MgZn3O4 [Pmn21] by r²SCAN => formation energy per atom -1.9 eV per atom
MgSiN2 [P-4m2] by r²SCAN => formation energy per atom -1.2 eV per atom
Ca3Si2O4(CN2)3 [P-31m] by PBE0 => formation energy per atom -1.5 eV per atom
BaSe2 [C2221] by r2SCAN+rVV10 => formation energy per atom -1.6 eV per atom
CuTaMoO6 [P21212], no spin by r²SCAN => formation energy per atom -2.2 eV per atom
Ba2La2Nd2Mg3HfTa2O18 [P-1] by r²SCAN => formation energy per atom -3.4 eV per atom
Y3Pd7Au2 [I4/mmm] by r²SCAN => formation energy per atom -0.9 eV per atom
GeSiN2 [Pna21] by r²SCAN => formation energy per atom -0.5 eV per atom
Rh11VO18 [Pc] by r2SCAN+U => formation energy per atom -1.1 eV per atom
AgPb2Zn2GaW2O12 [Ibca] by r2SCAN+U => formation energy per atom -1.8 eV per atom
GaAlN2 [P3m1] by r²SCAN => formation energy per atom -1.1 eV per atom
Nb3MoC3H [P4/mmm] by r²SCAN => formation energy per atom -0.4 eV per atom